Calculated properties

Task: estimate the DFT (r2SCAN) result for an O atom (bonded to 3 In and 1 Zn; 3.97 Å from the defect) at interstitial H (charge -1; as H on metal; nearest metals Zn at 1.6 Å, In at 2.3 Å, In at 2.5 Å, Zn at 2.8 Å and In at 3.1 Å) in amorphous ternary oxide containing indium and zinc in a mole ratio of 1 to 2 (remark: such values missed their lab check; a learned potential made the glass; the structure isn't a minimum in HSE06; usually not the lowest form at this charge; includes a lasting rearrangement of the glass; the sign means little, as η is near 1).
Answer: ¹⁷O quadrupolar coupling constant C_Q 1.76 MHz and asymmetry parameter η of the electric field gradient tensor 0.95

Task: estimate the B2GP-PLYP-D3(BJ)//ωB97X-D3(BJ) result for the gas-phase dissociation GaCl3(PMe3) → GaCl2(PMe3) + Cl (remark: not checked against measurements).
Answer: D_0 4.51 eV

Task: estimate the r2SCAN + Boltzmann transport with a constant mean free path result for Ru2YP2 [I4/mmm] (r2SCAN structure) (remark: not checked against measurements).
Answer: orbital MR (B ⊥ I, Bλ = 100 T nm, three-axis average) 0.80 %, orbital MR (B ⊥ I, Bλ = 1000 T nm, three-axis average) 17 %, longitudinal Lorentz-force magnetoresistance Δρ/ρ0 (three-axis mean, B × mean free path = 100 T nm) 0.47 % and longitudinal Lorentz-force magnetoresistance Δρ/ρ0 (three-axis mean, B × mean free path = 1000 T nm) 10 %

Q: What does DFT (r2SCAN) give for an O atom (bonded to 2 In and 1 Ga; 2.89 Å from the defect) at an O vacancy holding one H (charge -1; as H on metal; the missing O was bonded to 1 Ga and 2 Zn; nearest metals In at 1.6 Å, In at 1.8 Å, Zn at 1.9 Å, Zn at 3.5 Å and In at 3.6 Å) in amorphous In-Ga-Zn oxide (In:Ga:Zn = 5:1:3) (remark: such values missed their lab check; a learned potential made the glass; it may ionize in a larger cell; metals trap two of the electrons, and in HSE06 such forms are almost never as stable as charge +1)?
A: The ¹⁷O quadrupolar coupling constant C_Q is -3.37 MHz and the asymmetry parameter η of the electric field gradient tensor is 0.86.

Q: What does r2SCAN-D4//ωB97X-D3(BJ) give for gaseous TiCl3(NCO) (name: trichloro(isocyanato)titanium) (remark: not checked against measurements)?
A: The VIE is 10.82 eV, the ionization energy (adiabatic) is 10.74 eV, the electron affinity (vertical) is 1.88 eV, the EA (adiabatic) is 2.44 eV and the negative-ion vertical detachment energy is 2.84 eV.

Q: What does scalar-relativistic LDA give for the isolated neutral Na–Bi diatomic system (lowest electronic state found, relative to the separate atoms) (remark: not checked against measurements; lacks spin-orbit coupling, which matters here)?
A: The pair potential V(r) at r = 2.6 Å is -1.360 eV.

Task: estimate the r2SCAN+rVV10 result for the reaction Si-H + CH3OH → Si-OCH3 + H2 of one molecule with one Si-H bond in amorphous Si36N22C28H54 (SiCN:H, [H] = 39 at.%) (at one 1.5 Å bond picked for a low transition state, with the attacked Si bonded to 2 H, 1 N and 1 C, and the leaving H to 1 Si) (remark: barely checked against measurements; the glass is a bond-switching model; probably about 0.2 eV too low, to judge by coupled cluster on molecules).
Answer: ΔE‡ (relative to the separated gas molecule and glass) 0.87 eV and activation energy relative to the molecule's lowest-energy state next to the bond 1.47 eV

Q: What does ωB97M(2)//PBE0-D3(BJ) give for the gas-phase reaction AsH2(vinyl) → AsH + C2H4 (remark: not checked against measurements)?
A: The ΔH_rxn at 298 K is 132.6 kJ/mol.

Q: What does PBEsol + Boltzmann transport with a constant mean free path give for fluorite-type LuH2 [Fm-3m] (r2SCAN structure) (remark: the same calculation in r2SCAN missed its lab check)?
A: The apparent charge-carrier density from the modulus of the mean Hall constant at 295 K is 45.4 ×10²² cm⁻³ and the μ_Hall/ℓ (T = 295 K, MFP ℓ in nm) is 0.0988 cm²/Vs.

Q: What does DFT (PBEsol) give for 5-atom Mo nucleus on a Ti(0001) substrate (lowest flat-lying form) (remark: the program warned about an electronic state; the slab's magnetism may be an artefact)?
A: The shortest Mo-Mo bond length in the cluster is 2.42 Å, the minimum distance to surface Ti atoms is 2.31 Å, the cluster net spin magnetic moment from Hirshfeld analysis is 0.0 Bohr magnetons and the cluster/support interaction energy with the isolated cluster kept at its adsorbed geometry (positive for attraction) is 18.56 eV.

Q: What does transition-state theory on RPBE//r2SCAN+rVV10 give for the etch step NF3(g) → F (on 1 Al) + 2 F (each on 2 Al) + N (on 2 Al and 2 Ni) (NF3 breaking its N-F bond) on adsorbate-free NiAl(110) (0.92 nm² cell) (remark: not checked against measurements)?
A: The base-10 logarithm of the forward rate per unoccupied site in s⁻¹, from the gas at 1 Torr, 25 °C is -10.5, the base-10 logarithm of the forward rate per unoccupied site in s⁻¹, from the gas at 1 Torr, 250 °C is -5.1 and the base-10 logarithm of the forward rate per unoccupied site in s⁻¹, from the gas at 1 Torr, 600 °C is -2.0.

Q: What does ωB97M-V//ωB97X-D3(BJ) give for the gas-phase dissociation C2N2 → CN + CN (parent molecule: cyanogen) (remark: not checked against measurements; unsure, as CCSD(T) disagrees)?
A: The D_0 is 6.36 eV.